{"formula": "monoclinic SrHfNb2O8", "sg": "C2/m", "xc": "DFT (PBEsol)", "CBM effective mass [mₑ]": 0.98}
{"formula": "tetragonal Fr3LaF6", "sg": "I4/m", "xc": "r2SCAN+D3(BJ)", "CBM effective mass [mₑ]": 0.42}
{"formula": "tetragonal ordered Rb0.5Na0.5MgP", "sg": "P4mm", "xc": "r2SCAN meta-GGA", "CBM effective mass [mₑ]": 0.24}
{"formula": "orthorhombic Rb2PdF3Cl", "sg": "Amm2", "xc": "r2SCAN+D3(BJ)-ATM", "remark": "doubtful", "CBM effective mass [mₑ]": 2.04}
{"formula": "monoclinic SnGe5S2Te4", "sg": "Cm", "xc": "TASK", "remark": "doubtful", "CBM effective mass [mₑ]": 0.23}
{"formula": "tetragonal ordered LiIn0.5Al0.5Se2", "sg": "I-42m", "xc": "r2SCAN meta-GGA", "CBM effective mass [mₑ]": 0.22}
{"formula": "triclinic SrCuAgSiSSe3", "sg": "P1", "xc": "DFT (PBEsol)", "CBM effective mass [mₑ]": 0.22}
{"formula": "tetragonal Rb2SO2F4", "sg": "I4/mmm", "xc": "MS-PBEl", "CBM effective mass [mₑ]": 0.92}